compound  system  theory  remark  result
V_O with 2 added F near the a-Al$_2$O$_3$/a-InGaZnO$_4$ interface  5.1 Å into the amorphous Al2O3 from interface 1  r²SCAN  one site in one model; not checked against measurements  E$_B$ (positive = exothermic binding) from 2 atomic F, same charge 0 on both sides of the reaction 12.50 eV
an O vacancy with added 2 F near the interface of amorphous SiO2 on amorphous InGaZnO4 (model 2)  0.5 Å into the amorphous SiO2 from interface 2  HISS  one site in one model; includes a wider rearrangement of the stack; not checked against measurements  E$_B$ (positive = exothermic binding) from 2 atomic F, same charge 0 on both sides of the reaction 10.65 eV; binding energy of 2 F relative to free atoms (positive = bound), with the Fermi level at the valence band maximum of amorphous InGaZnO$_4$ 4.12 eV; total detachment energy of 2 F to free atoms, Fermi level at midgap of amorphous InGaZnO$_4$ 7.68 eV; passivation energy gain relative to 2 free F atoms (positive = bound), for the Fermi level at E$_C$ in a-InGaZnO$_4$ 10.65 eV